Calculated properties

According to r2SCAN meta-GGA, NH4Sb4F13 in I-4 has a mean atoms-in-molecules (AIM) basin volume for N of 14.6 Å³, a mean atoms-in-molecules (AIM) basin volume for H of 2.8 Å³, a mean atoms-in-molecules (AIM) basin volume for Sb of 18.0 Å³ and a mean atoms-in-molecules (AIM) basin volume for F of 15.0 Å³. At the r2SCAN meta-GGA level, Ag1 La1 Rh1 in Pmma shows a mean atoms-in-molecules (AIM) basin volume for La of 22.2 Å³, a mean atoms-in-molecules (AIM) basin volume for Rh of 22.0 Å³ and a mean atoms-in-molecules (AIM) basin volume for Ag of 26.6 Å³. At the r²SCAN+U+rVV10 level, Br4 Co1 Mg1 in C2/m shows a mean atoms-in-molecules (AIM) basin volume for Mg of 5.8 Å³, a mean atoms-in-molecules (AIM) basin volume for Co of 11.6 Å³ and a mean atoms-in-molecules (AIM) basin volume for Br of 34.1 Å³. At the r2SCAN meta-GGA level, Mg1 Rh4 Sn3 Y2 in P-4m2 shows a mean atoms-in-molecules (AIM) basin volume for Y of 16.8 Å³, a mean atoms-in-molecules (AIM) basin volume for Mg of 6.0 Å³, a mean atoms-in-molecules (AIM) basin volume for Rh of 24.5 Å³ and a mean atoms-in-molecules (AIM) basin volume for Sn of 22.0 Å³.